Calculations on the hydroxylated (111) surface of MgO bearing 13.1 bridging OH groups per nm², following uptake of 6.6 HCl molecules per nm² (simulation cell with a 0.92 nm² cross-section parallel to the surface) with r2SCAN+rVV10 (remark: a rebuilt layer, which a real surface needn't reach; from a provisional projection) yield a mean ICOHP of the intact back bonds to Mg before the modification (lifted surface O bonded to 1 H of the added atoms) of -1.52 eV and a mean ICOHP of the intact back bonds to Mg after the modification (lifted surface O bonded to 1 H of the added atoms) of -1.48 eV.